## alpha-GaN, Zn dopant on a Ga site neighboring an In dopant on a Ga site (Zn_Ga–In_Ga), M_tot = 1 μ_B at q = 0, M_tot = 0 μ_B at q = -1
HISS results
configuration coordinate displacement ΔQ for the 0/-1 transition: 2.36 amu^½ Å
maximum atomic displacement between charge states 0 and -1: 0.22 Å

## La_Hf in the TiN(001)/m-HfO₂(010)/TiN(001) stack with 7.5 excess O per nm², interface #2, 10.8 Å from the electrode's outermost atomic layer, in the monoclinic phase of HfO₂, CN = 7 (O), 9.4×10¹³/cm²
r²SCAN results
remark: one site in one model; not checked against measurements
energy to form the defect with electrons exchanged at the electrode Fermi level and atoms with dhcp lanthanum and hcp hafnium: 2.01 eV

## clean Co(0001) surface, Cl atom (bonded to 3 Co of the surface) of the adsorbed product of the step MoO2Cl2 → MoO2Cl* + Cl*, coverage 1.19 × 10¹⁴ cm⁻²
RPBE ΔSCF on r²SCAN+rVV10 geometries results
remark: not checked against measurements; the product may have lower forms
Cl 2p3/2 binding energy shift relative to Cl bonded to Mo in gas-phase MoO₂Cl₂ (work function of the adsorbate-free surface added): -2.96 eV

## pristine monoclinic HfO₂(1̄11), Si atom (bonded to 3 H and N, and to O of the surface) of intact adsorbed SiH3(NiPr2), coverage 0.76 × 10¹⁴ cm⁻²
PBEsol ΔSCF on r²SCAN+rVV10 geometries results
remark: not checked against measurements; at best metastable, as a reacted form is lower
Si 2p3/2 binding energy shift relative to Si bonded to 3 H and N in gas-phase SiH₃(NiPr₂): -0.74 eV

## N at a subsurface interstitial site of the Ni/Si-terminated NiSi(010) surface, axis convention b < a < c, θ(N) = 1.7 nm⁻², preferred site between 2.15 and 4.3 Å deep
RPBE on rescaled rev-vdW-DF2 geometries results
remark: the same calculation in rev-vdW-DF2 missed its lab check on pure metals; run without spin, though it may be magnetic
incorporation energy of N with μ_N = E(NH₃) − 3/2 E(H₂) (gas-phase molecules, negative when exothermic): 2.88 eV
ΔE relative to on-surface N: 2.67 eV

## amorphous In-Zn oxide (In:Zn = 1:2), O atom (bonded to 2 In and 1 Zn; 2.90 Å from the defect) at an O vacancy with one H 2.4 Å away (charge -1; as H on metal; the missing O was bonded to 2 In and 2 Zn; the metals nearest to the vacant site are In at 1.8 Å, Zn at 2.2 Å, In at 2.4 Å, Zn at 2.4 Å and Zn at 3.5 Å)
HSE06 on r²SCAN geometries results
remark: such values missed their lab check; a learned potential made the glass; it may ionize in a larger cell; metals trap two of the electrons, and in HSE06 such forms are almost never as stable as charge +1
nuclear quadrupole coupling constant C_Q of ¹⁷O: 6.62 MHz

## amorphous In-Ga-Zn oxide (In:Ga:Zn = 1:1:2), O atom (bonded to 3 In and 1 Ga at 1.89 to 2.39 Å), defect-free, quenched sample 7
r²SCAN results
remark: such values missed their lab check; a learned potential made the glass
nuclear quadrupole coupling constant C_Q of ¹⁷O: 2.12 MHz
quadrupole asymmetry parameter η: 0.43

## cleavage of the Hf-N bond by aqueous F⁻ in the Hf(OH)₃-NHHf(OH)₃ cluster model of an oxidized Hf nitride surface, pathway with the entering group first bound to the metal, at 1 M etchant with 3 more explicit waters
ωB97M-V/SMD//B3LYP-D4 results
remark: this method missed its lab check; includes the metal's uptake of water; the metal may hold too few waters; forms with a further bridge, which can be much lower, were left out
ΔG(isolated reactants → transition state 2) for cleavage of the Hf–N bond at 25 °C: -136.1 kJ mol⁻¹